Simulation summary

According to r2SCAN meta-GGA, tetragonal ZrBi2 intermetallic (I4/mcm, tetragonal) has an E_f of -0.34 eV per atom.